1. O vacancy near the interface of monoclinic HfO₂(001) on amorphous SiO₂, 0.8 Å into the monoclinic HfO2 from interface 2, total charge 0, reaction: among the atoms of the O vacancy + H2, a step that forms Hf-H: HISS (remark: one path at one site in one model; not checked against measurements) energy of the final state relative to the neutral site alone and H2 in the gas -2.24 eV
2. an O vacancy near the interface of orthorhombic Hf0.5Zr0.5O2(100) on amorphous Al2O3, 5.1 Å into the amorphous Al2O3 from interface 1, total charge 0, reaction: the O vacancy + H2 → 2 H on its cations: HISS (remark: one path at one site in one model; may include a change elsewhere in the stack; not checked against measurements) energy of the final state relative to the neutral site alone and H2 in the gas -1.22 eV
3. an O vacancy near the interface of amorphous La2O3 on amorphous HfO2, 0.5 Å into the amorphous La2O3 from interface 1, total charge 0, reaction: the O vacancy + H2 → 2 H on its cations: r2SCAN+rVV10 (remark: one path at one site in one model; the H2 is bound to the site; not checked against measurements) energy of the final state relative to the neutral site alone and H2 in the gas -2.22 eV